First-principles data

Crystal & Space group & System & Method & Result \\
\hline
titanium gallium arsenide (Ti$_{6}$Ga$_{2}$As) & P-62m & Li$_{Ga}$, 16.7% Li & optPBE-vdW & near-Fermi-level density of states (DOS, window half-width ≈ 0.4 eV) 1.053 states/eV per atom \\
Hf4SiC2 & P21/m & - & HSE06 & near-Fermi-level density of states (DOS, window half-width ≈ 0.4 eV) 0.302 states/eV per atom \\
CaCo$_{2}$SiGe & I4mm & As$_{Si}$, 1 in 5 & LDA & near-Fermi-level density of states (DOS, window half-width ≈ 0.4 eV) 0.578 states/eV per atom \\
ScRh2CoC & P4/mmm & Fe substituting for Co, 1 in 6 & mTASK & near-Fermi-level density of states (DOS, window half-width ≈ 0.4 eV) 0.309 states/eV per atom; spin polarization near the Fermi level -8.78 %; total magnetic moment per cell 1.595 μ_B; largest local spin magnetic moment μ$_{spin}$ 2.437 μ_B \\
intermetallic Ba$_{4}$RhAu & P4/mmm & - & r2SCAN & near-Fermi-level density of states (DOS, window half-width ≈ 0.4 eV) 0.651 states/eV per atom \\
calcium bismuth sulfide (Ca$_{2}$BiS) & R-3m & - & r2SCAN & near-Fermi-level density of states (DOS, window half-width ≈ 0.4 eV) 0.277 states/eV per atom \\
intermetallic TaNb$_{3}$Fe$_{8}$ & R3m & Mn$_{Fe}$ (site 2 of 4), 1 in 32 & PBEsol & near-Fermi-level density of states (DOS, window half-width ≈ 0.4 eV) 1.333 states/eV per atom; spin polarization near the Fermi level -4.69 %; total magnetic moment per cell 25.95 μ_B; largest local spin magnetic moment μ$_{spin}$ 1.087 μ_B \\
calcium lanthanum silicide (CaLa$_{2}$Si$_{2}$) & P4/mbm & neutral V$_{La}$, 30-atom cell & LDA & near-Fermi-level density of states (DOS, window half-width ≈ 0.4 eV) 0.681 states/eV per atom \\
tantalum platinum telluride (TaPtTe$_{5}$) & P2$_{1}$/m & - & r²SCAN+D3(BJ) & near-Fermi-level density of states (DOS, window half-width ≈ 0.4 eV) 0.254 states/eV per atom \\
VMoMnFeAl & R3m & neutral V-on-Al antisite, 35-atom cell & SCAN+rVV10 & near-Fermi-level density of states (DOS, window half-width ≈ 0.4 eV) 0.599 states/eV per atom \\
Sc4InBiO & P21/m & - & HSE06 & near-Fermi-level density of states (DOS, window half-width ≈ 0.4 eV) 0.631 states/eV per atom \\
FeCo7 & P-6m2 & Al substituting for Co (site 3 of 4), 14.3% Al & r²SCAN+SOC & near-Fermi-level density of states (DOS, window half-width ≈ 0.4 eV) 0.753 states/eV per atom; total magnetic moment per cell 13.14 μ_B; largest local spin magnetic moment μ$_{spin}$ 2.826 μ_B; maximum absolute local orbital moment 0.084 μ_B \\
hafnium titanium gallium antimonide (Hf$_{3}$Ti$_{7}$Ga$_{3}$Sb$_{3}$) & P-62m & - & LDA & near-Fermi-level density of states (DOS, window half-width ≈ 0.4 eV) 0.801 states/eV per atom \\
La2IrAgZn & P-1 & neutral Zn-on-La antisite (3-fold site), 30-atom cell & BEEF-vdW & near-Fermi-level density of states (DOS, window half-width ≈ 0.4 eV) 0.667 states/eV per atom \\
ScNiGa2 & Cmcm & - & optB88-vdW & near-Fermi-level density of states (DOS, window half-width ≈ 0.4 eV) 0.437 states/eV per atom \\
hafnium zirconium nitride (HfZr$_{7}$N$_{8}$) & C2/m & - & r2SCAN & near-Fermi-level density of states (DOS, window half-width ≈ 0.4 eV) 0.326 states/eV per atom \\
Ta2WVS8 & P3m1, trigonal & neutral v(Ta) defect (site 2 of 2), 36-site supercell & rVV10 & near-Fermi-level density of states (DOS, window half-width ≈ 0.4 eV) 0.440 states/eV per atom; spin polarization near the Fermi level -11.52 %; largest local spin magnetic moment μ$_{spin}$ 0.868 μ_B \\
intermetallic Ag$_{7}$Al$_{3}$ & P-1 & Pb$_{Al}$ (next to 12 Ag), 1 in 9 & vdW-DF2 & near-Fermi-level density of states (DOS, window half-width ≈ 0.4 eV) 0.279 states/eV per atom \\
platinum selenide (Pt$_{3}$Se$_{4}$) & R-3m & I$_{Se}$ (site 2 of 2), 1 in 16 & vdW-DF3-opt1 & near-Fermi-level density of states (DOS, window half-width ≈ 0.4 eV) 0.339 states/eV per atom \\
MnFe & P-6m2 & Cr substituting for Fe, 1 in 18 & r2SCAN & near-Fermi-level density of states (DOS, window half-width ≈ 0.4 eV) 1.147 states/eV per atom \\
intermetallic CaMgCu & P4/nmm & neutral C$_{i}$, 48-atom cell & vdW-DF3-opt1 & near-Fermi-level density of states (DOS, window half-width ≈ 0.4 eV) 0.589 states/eV per atom \\
iron zinc germanide (Fe$_{14}$ZnGe) & Cmmm & neutral V$_{Fe}$ (site 6 of 6), 32-atom cell & r2SCAN & near-Fermi-level density of states (DOS, window half-width ≈ 0.4 eV) 0.630 states/eV per atom; spin polarization near the Fermi level -48.43 %; total magnetic moment per cell 71.27 μ_B; largest local spin magnetic moment μ$_{spin}$ 2.895 μ_B \\
intermetallic HfRh$_{4}$Zn$_{2}$Ga & P4/mmm & neutral V$_{Hf}$, 32-atom cell & r2SCAN & near-Fermi-level density of states (DOS, window half-width ≈ 0.4 eV) 0.369 states/eV per atom \\
intermetallic LaGaAl$_{3}$ & I4mm & neutral La$_{Al}$ (4-fold site), 45-atom cell & HSE06 & near-Fermi-level density of states (DOS, window half-width ≈ 0.4 eV) 0.392 states/eV per atom \\